Computed values

With LAK with a full core hole on r2SCAN geometries, we obtain for an O atom (neighbours Ga at 1.86 Å (which has 4 O), Ga at 1.91 Å (4 O), Zn at 2.05 Å (4 O), Zn at 2.05 Å (4 O); 3.43 Å from the defect) at an O vacancy (charge +2; the missing O was bonded to 1 Ga and 2 Zn; nearest metals Zn at 2.5 Å, Zn at 2.5 Å, Ga at 2.9 Å, Ga at 3.1 Å and Ga at 3.4 Å) in gallium zinc oxide (amorphous, 1 Ga per 2 Zn) (remark: such values missed their lab check; a learned potential made the glass; includes a lasting rearrangement of the glass) a shift of the onset of the O K-edge absorption (relative to the same atom without the defect) of 0.14 eV and a shift of the centroid of the O K-edge absorption (relative to the same atom without the defect) of 0.11 eV.
With r2SCAN with a full core hole, we obtain for the O atom (of those within 4 Å) whose 1s level changes most at an O vacancy (charge +2) in amorphous multicomponent oxide with In, Ga and Zn cations in a mole ratio of 5:1:6 (remark: such values missed their lab check; a learned potential made the glass; some sites aren't minima in HSE06; some sites include a lasting rearrangement of the glass) a shift of the onset of the O K-edge absorption (relative to the same atom without the defect, highest of 28 sites) of 0.29 eV, a scatter (1σ) of the shift of the onset of the O K-edge absorption (over 28 sites) of 0.36 eV, a shift of the onset of the O K-edge absorption (relative to the same atom without the defect, mean over the 3 sites where it's bonded to 2 In and 1 Zn) of -0.49 eV, a shift of the onset of the O K-edge absorption (relative to the same atom without the defect, mean over the 3 sites where it's bonded to 4 In) of -0.66 eV, a shift of the onset of the O K-edge absorption (relative to the same atom without the defect, mean over the 5 sites where it's bonded to 1 In, 1 Ga and 2 Zn) of -0.49 eV and a shift of the onset of the O K-edge absorption (relative to the same atom without the defect, mean over the 5 sites where it's bonded to 1 In and 3 Zn) of -0.21 eV.